{"formula": "CoCp(CO)2 adsorbed on Si-terminated CoSi2(111) precovered with 2.7 N(CH3)2 per nm²", "case": "in-plane cell area 1.49 nm²", "xc": "rev-vdW-DF2", "remark": "this method missed its lab check on clean surfaces", "adsorption energy (negative if bound) [eV]": -1.21, "change in adsorption energy from the clean surface (positive if weaker) [eV]": 0.11}
{"formula": "Si2H6 on acac-precovered Mo(110) (2.3 acac/nm²)", "case": "1.75 nm² cell, acac: acetylacetonate", "xc": "optB88-vdW//rev-vdW-DF2", "remark": "the same calculation in rev-vdW-DF2 missed its lab check on clean surfaces; it may split as it lands; the layer has a lower arrangement that the search missed", "adsorption energy (negative if bound) [eV]": -1.34}
{"formula": "H2 adsorbed on Al/Cu-terminated η2-CuAl(001) (axes b < c < a)", "xc": "rev-vdW-DF2", "remark": "this method missed its lab check", "adsorption energy (negative if bound) [eV]": -0.05}
{"formula": "AlH(CH3)2* on Al/Ru-terminated RuAl(110)", "xc": "optB88-vdW//rev-vdW-DF2", "remark": "the same calculation in rev-vdW-DF2 missed its lab check; some starts fell apart, so it may be short-lived", "adsorption energy (negative if bound) [eV]": -2.68, "formation energy (against Al(s), CH4(g) and H2(g)) [eV]": -1.07}